Simulation summary

Formula	System	Method	Remark	Result
Si(100)-(2×1) with two F atoms per dimer, one at each end	F atom (in C4F5; bonded to C; F-C 1.31 Å; one of 4 alike) of reacted hexafluorobutadiene (split into C4F5 (on Si) and F (on Si)), adsorbate coverage of 0.85 per nm²	HSE06 ΔSCF on r2SCAN+rVV10 geometries	its lab check passed, but had no case like this; other products may be lower	F 1s BE (vs. E_vac of the adsorbate-free surface, one-point calibration to experiment) 693.93 eV
hydroxyl-terminated monoclinic HfO2 (-111) (terminal OH: 2.3 nm⁻², bridging OH: 2.3 nm⁻², H2O: 2.3 nm⁻²)	F atom (in C4F5; bonded to C; F-C 1.36 Å; one of 3 alike) of reacted hexafluorobutadiene (split into F (on Hf) and C4F5 (on O)), adsorbate coverage of 0.76 per nm²	HSE06 ΔSCF on r2SCAN+rVV10 geometries	its lab check passed, but had no case like this; other products may be lower	F 1s BE (vs. E_vac of the adsorbate-free surface, one-point calibration to experiment) 691.76 eV
hydroxylated wurtzite ZnO(0001), with 5.6 bridging OH per nm²	F atom (bonded to C; one of 6 alike) of intact adsorbed hexafluoroacetylacetone (enol), coverage 0.92 per nm²	PBEsol ΔSCF on r2SCAN+rVV10 geometries	its lab check passed, but had no case like this; the slab has an unscreened polarization field; the slab's own field lowers the top's lines by roughly 0.2 eV against the substrate's; a bond of the surface opens	F 1s BE (vs. E_vac of the adsorbate-free surface, one-point calibration to experiment) 691.14 eV
amorphous Al2O3 on amorphous InGaZnO4	added F atom (bonded to 2 Al at 1.89 to 1.90 Å and 1 In at 2.40 Å; 0.7 Å into the amorphous Al2O3 from the interface) at an O vacancy with added 2 F (charge 0; 0.5 Å into the amorphous Al2O3 from the interface) in a stack	r2SCAN ΔSCF on HSE06 geometries	atoms' shifts narrowly missed their lab check; one small model of the interface; includes a wider rearrangement of the stack; atoms move off their sites	core-level F 1s binding energy (on a scale that puts the mean O 1s line of the amorphous Al2O3 at 531 eV, calibrated to one measured line of each element) 686.21 eV
F-covered AlN(0001) (3 F per 4 topmost Al)	surface F atom (bonded to Al, and to Zr of the adsorbate; 0.1 Å below the adsorbate-free surface's top heavy atom; one of 2 alike) beside intact adsorbed ZrCl4, adsorbate coverage of 1.00 per nm²	r2SCAN ΔSCF on r2SCAN+rVV10 geometries	its lab check passed, but had no case like this; the slab has an unscreened polarization field; the slab's own field lowers the top's lines by roughly 0.55 eV against the substrate's; a bond of the surface opens	F 1s BE (vs. E_vac of the adsorbate-free surface, one-point calibration to experiment) 692.40 eV
fluorinated (110)-oriented rutile SnO2 with surface F densities of 4.7 nm⁻² (terminal) and 4.7 nm⁻² (bridging)	surface F atom (bonded to Sn, and to Mo of the adsorbate; level with the adsorbate-free surface's top heavy atom) beside reacted MoO2Cl2 (turned into Cl2FMoO2 (with F from the slab, on F and Sn)), adsorbate coverage of 0.78 per nm²	HSE06 ΔSCF on r2SCAN+rVV10 geometries	its lab check passed, but had no case like this; other products may be lower	F 1s BE (vs. E_vac of the adsorbate-free surface, one-point calibration to experiment) 691.57 eV
monoclinic ZrO2(-111) hydroxylated to 4.5 bridged OH groups/nm²	F atom (bonded to H, and to Zr of the surface; donating an H bond to O) of intact adsorbed HF, adsorbate coverage of 0.75 per nm²	HSE06 ΔSCF on r2SCAN+rVV10 geometries	its lab check passed, but had no case like this; at best metastable, as a reacted form is lower	F 1s BE (vs. E_vac of the adsorbate-free surface, one-point calibration to experiment) 690.19 eV
(OH + H)/Si0.5Ge0.5(100) (Si–OH and Ge–H on each dimer, alternate sides of the row)	F atom (bonded to Cl; accepting an H bond from O; one of 3 alike) of intact adsorbed ClF3, adsorbate coverage of 0.82 per nm²	r2SCAN ΔSCF on r2SCAN+rVV10 geometries	one random arrangement of the alloy; at best metastable, as a reacted form is lower; less sure, as electrons probably drifted into a level that the hole pulls down	F 1s BE (vs. E_vac of the adsorbate-free surface, one-point calibration to experiment) 688.24 eV